Computed values

the aqueous cleavage of the Si-N bond of Si(NH2)3-N(CH3)SiH3 (a cluster model of SiCN) by acid hydrolysis with H3O⁺, 3 further explicit waters, etchant at 1 mol/L, associative path by ωB97M-V/SMD//B3LYP-D4 (remark: this method missed its lab check; probably overstates the barrier, as another protonated group would leave first; ωB97M-V's Si-N barriers are far below those from measured etch rates) → gas-phase electronic component of the free-energy barrier at 25 °C 97.2 kJ mol⁻¹, implicit-solvent correction to the activation free energy at 25 °C -27.4 kJ mol⁻¹, vibrational zero-point term in the activation Gibbs energy at T = 25 °C -6.5 kJ mol⁻¹, thermal enthalpy part of the Gibbs energy barrier at 25 °C -5.2 kJ mol⁻¹, entropic component of the activation free energy (−TΔS, 25 °C) 11.6 kJ mol⁻¹
aqueous cleavage of the Ge-O bond of GeH(GeH3)2-OH (a cluster model of germanium) by HF2⁻, associative attack at 1 molar etchant, with 3 more water molecules included explicitly by ωB97M-V/SMD//B3LYP-D4 (remark: this method missed its lab check) → gas-phase electronic component of the free-energy barrier at 25 °C -20.3 kJ mol⁻¹, implicit-solvent correction to the activation free energy at 25 °C 17.5 kJ mol⁻¹, vibrational zero-point term in the activation Gibbs energy at T = 25 °C -2.3 kJ mol⁻¹, thermal enthalpy part of the Gibbs energy barrier at 25 °C 0.3 kJ mol⁻¹, entropic component of the activation free energy (−TΔS, 25 °C) 54.0 kJ mol⁻¹
aqueous cleavage of the Si-C bond of SiF-CH2 at a corner of the cage Si4(CH2)6, whose other corners bear H (a cluster model of SiC) by OH⁻, associative attack at 1 molar etchant, with 3 more water molecules included explicitly by ωB97M-V/SMD//B3LYP-D4 (remark: this method missed its lab check) → gas-phase electronic component of the free-energy barrier at 25 °C -36.8 kJ mol⁻¹, implicit-solvent correction to the activation free energy at 25 °C 95.3 kJ mol⁻¹, vibrational zero-point term in the activation Gibbs energy at T = 25 °C 6.5 kJ mol⁻¹, thermal enthalpy part of the Gibbs energy barrier at 25 °C 0.1 kJ mol⁻¹, entropic component of the activation free energy (−TΔS, 25 °C) 53.1 kJ mol⁻¹
neutral hydrolysis of the Si-O bond in the silicon oxynitride cluster model Si(OSiH3)2(NH2)-OSiH3 in water, associative reaction in pure water with 3 more waters included explicitly by ωB97M-V/SMD//B3LYP-D4 (remark: this method missed its lab check) → gas-phase electronic component of the free-energy barrier at 25 °C 18.6 kJ mol⁻¹, implicit-solvent correction to the activation free energy at 25 °C 0.1 kJ mol⁻¹, vibrational zero-point term in the activation Gibbs energy at T = 25 °C 6.3 kJ mol⁻¹, thermal enthalpy part of the Gibbs energy barrier at 25 °C -9.2 kJ mol⁻¹, entropic component of the activation free energy (−TΔS, 25 °C) 67.6 kJ mol⁻¹